Formula & System & Theory & Te 5p AO contribution to the excess-electron MO (optimized anion) [%] & N 2p AO contribution to the excess-electron MO (optimized anion) [%] & RMS orbital radius of the additional electron in the relaxed negative ion [Å] \\
\hline
gaseous Te(NH2)(NHtBu) & name: amido(tert-butylamido)tellurium & ωB97M-V//ωB97X-D3(BJ) & 51 & 38 & 2.2 \\